First-principles data

F<sub>2</sub>H<sub>2</sub>LiSc [R3m, no. 160] by mBJ (remark: doubtful) → average electron effective mass 3.51 m_0
Na<sub>2</sub>SO<sub>4</sub> (sodium sulfate) [Cmcm, no. 63] by PBE → average electron effective mass 0.52 m_0
HfO<sub>8</sub>Si<sub>3</sub> [C2, no. 5], -0.8% strain applied along the [001] axis by PBE → average electron effective mass 0.61 m_0
NiSnNb2O8 [C2/m], +1% biaxial strain in the (001) plane, other dimensions held by PBE (remark: doubtful) → average electron effective mass 5.83 m_0
HfO<sub>6</sub>Zr<sub>2</sub> [C2, no. 5], +1.2% strain applied along the [100] axis by PBE → average electron effective mass 0.64 m_0
AsBiO<sub>6</sub>Sr<sub>2</sub> [I4/m, no. 87], -1.5% (001) biaxial strain by PBE → average electron effective mass 0.47 m_0
cassiterite (tin dioxide) by PBE+D3(BJ) → average electron effective mass 0.17 m_0; vs observed: electron mass = 0.3 m_e (density-of-states)
NbFeSb [F-43m] by MS2 → average electron effective mass 0.33 m_0
VBr<sub>2</sub> (vanadium(II) bromide) [P-3m1, no. 164], lattice parameters set to VI<sub>2</sub> values by PBE+D3(BJ) → average electron effective mass 1.34 m_0
AsMg<sub>2</sub>PSr [P4mm, no. 99] by RPBE → average electron effective mass 0.32 m_0
As<sub>2</sub>GeS<sub>2</sub>Te<sub>2</sub> [R3m, no. 160] by rVV10 → average electron effective mass 0.14 m_0
BaCaOS [Cmcm, no. 63] by r2SCAN → average electron effective mass 0.68 m_0